Calculated properties

a-In–Ga–Zn–O with cation ratio In:Ga:Zn = 1:1:2, Zn atom (neighbours O at 2.03, 2.03, 2.07, 2.19 and 2.23 Å; H at 1.78 Å; nearest metal In at 3.13 Å; 1.78 Å from the defect) at interstitial H (charge 0; as H on metal; nearest metals Zn at 1.8 Å, Ga at 2.7 Å, Zn at 2.9 Å, In at 2.9 Å and In at 3.2 Å) by HSE06 on r2SCAN geometries (remark: a learned potential made the glass; the structure isn't a minimum in HSE06; the isotropic part lacks core polarization; this form is never the stable one in HSE06) => isotropic ⁶⁷Zn hyperfine coupling 10.2 MHz, principal ⁶⁷Zn hyperfine value (smallest in size) 0.8 MHz, principal ⁶⁷Zn hyperfine value (middle in size) -0.9 MHz, principal ⁶⁷Zn hyperfine value (largest in size) 30.7 MHz
gaseous SFCl, name: chlorofluorosulfur by PBE0-D3(BJ)//ωB97X-D3(BJ) (remark: this method's mean absolute error is over its lab check's limit) => adiabatic electron affinity 1.87 eV
O interstitial defect in amorphous InGaZnO4, at a site where it rests at charge 0 as a peroxide ion, with O bonded to Ga at 1.86 Å, Ga at 2.25 Å, and O bonded to Zn at 1.92 Å by DD-PBE0 (remark: a learned potential made the glass; not checked against measurements, and a related check on crystals missed; one site in one model; includes a lasting rearrangement of the glass) => transition level below conduction band (0/-2) 1.68 eV, transition level above valence band (0/-2) 1.75 eV
WSi2 in I4/mmm, C11b structure, uniaxial compression along [110], all other stress components relaxed by PBEsol (remark: past the first instability in r2SCAN) => true compressive stress (at 16% compressive strain) 94.7 GPa, true compressive stress (at 17.1% compressive strain) 94.9 GPa, true compressive stress (at 17.6% compressive strain) 94.8 GPa, true compressive stress (at 18% compressive strain) 94.2 GPa, true compressive stress (at 18.5% compressive strain) 92.5 GPa, true compressive stress (at 19% compressive strain) 89.9 GPa
bare TiN(100), reaction [C4H9O3P]H* + MoCl5 → [C4H9O3P]MoCl4* + HCl at a full inhibitor layer of butylphosphonic acid (bound by BuPO3H2 → PC4H10O3* + ½ H2; 5.6 per nm²), 1.78 nm² cell, gas at 10 Pa by transition-state theory on optB88-vdW//r2SCAN+rVV10 (remark: not checked against measurements; from a constrained structure, not a true saddle; the adsorbed precursor is ionized, so this holds only at about one per cell; with estimated vibrations) => log10 of the rate constant of the reaction from the adsorbed state in s⁻¹ (400 °C) -36.7
5-atom Rh cluster on α-cristobalite SiO2(101) at 4.9 Cl nm⁻², best structure from the search, no reaction with the substrate by PBEsol (remark: the same calculation in r2SCAN+rVV10 missed its lab check; may include a change of the surface itself; rests on an intact structure that is metastable against reacting with the surface; a cluster reacted with the surface in this method; the flat form isn't level) => binding energy per atom against isolated adatoms (positive if bound) 1.60 eV, energy to detach one atom as an isolated adatom 2.52 eV, energy per atom relative to the bulk metal 2.81 eV, binding energy per atom against free atoms (positive if bound) 3.87 eV, energy to split into adsorbed clusters of 3 and 2 atoms 5.10 eV
a 6-atom Mo cluster on bare MgO(100), unreacted with the surface by PBEsol (remark: the same calculation in r2SCAN+rVV10 missed its lab check; the flat form isn't level) => energy of the heaped or upright form less the flat-lying form -1.72 eV
gas-phase reaction Hf(NMe2)3(SH) → Hf(NMe2)3 + SH by PBE0-D3(BJ) (remark: not checked against measurements) => bond dissociation enthalpy at 298 K 416.1 kJ/mol, reaction entropy at 298 K and 1 bar 144 J/(mol K)